First-principles data

CdZnSn2O6 (space group R3), neutral Cd vacancy, 40-atom cell by PBE → net spin moment of the cell 2 μB, largest spin moment on one atom 0.206 μB
10H-lead(II) iodide by r²SCAN+D3(BJ) → theoretical band gap 2.7 eV [lab value: PbI2 (hexagonal, P-3m1): band gap 2.3 eV (300 K, direct)]
Cd$_3$In$_2$SnO$_8$ (space group P1), Ga-for-In substitution (7-fold site), 1-in-4 replacement by PBEsol → lattice constant a 3.391 Å, lattice constant b 6.386 Å, lattice constant c 9.222 Å, mean distance from the doped site to its 7 nearest neighbours 2.324 Å, change in volume per atom -2.614 %
LaYNb$_2$O$_8$ (space group C2) by vdW-DF-cx (remark: doubtful: it includes the strain energy of another functional's geometry) → energy of formation -3.4 eV per atom
wurtzite InP (space group P63mc), (10-10) surface, 14.6 Å film by PBE → electron affinity 4.3 eV [lab value: InP (zincblende, F-43m): electron affinity 4.35 eV (300 K)]
CdCl2 (space group R-3m) by r²SCAN+D4 → energy of formation -1.4 eV per atom [lab value: formation enthalpy -391.5 kJ/mol, or -1.353 eV/atom (298 K)]
wurtzite aluminum arsenide (space group P6$_3$mc), (10-10) facet, 3.4 Å slab by LDA → surface energy 0.7 J/m²
indium(III) nitride, (10-10) facet, 12.4 Å slab by rSCAN → electron affinity 5.0 eV [lab value: InN (P63mc): electron affinity 5.7 eV]
TaMoO4 (space group P21/c) by PBE → lattice constant a 5.672 Å, lattice constant b 4.958 Å, lattice constant c 5.713 Å, density 8.123 g/cm³, mean distance to the nearest neighbour 2.006 Å, β of the conventional cell 119.8 °
PdNiSi$_2$ (space group P2$_1$/m) by LDA (remark: doubtful: it includes the strain energy of another functional's geometry) → energy of formation -0.6 eV per atom
BaHg (space group Pm-3m) by PBE → lattice constant a 4.210 Å [lab value: a = 4.133 Å (CsCl type)]
PtNi3Ge2Si2 (space group Amm2), Sb substituting for Ge (6-fold site), 12.5% Sb by PBEsol → density of states within about 0.4 eV of the Fermi level 0.342 states/eV per atom
cadmium selenate (space group Cmcm) by rSCAN (remark: doubtful: it includes the strain energy of another functional's geometry) → energy of formation -1.0 eV per atom [lab value: CdSeO4 (phase not stated): formation enthalpy -151.3 kcal/mol (298 K)]
BiSbSTe$_2$ (space group R3m), freestanding sheet, layer number N = 1 by PBE+D3(BJ) (remark: doubtful) → ionization potential 5.1 eV
ZrTa$_2$Si$_9$C$_{12}$ (space group P31m) by PBEsol → theoretical band gap 0.0 eV
GaAlSb$_2$ (space group C2/m), neutral H interstitial, pure-element reservoirs, 32-atom supercell by PBE → defect formation energy 0.7 eV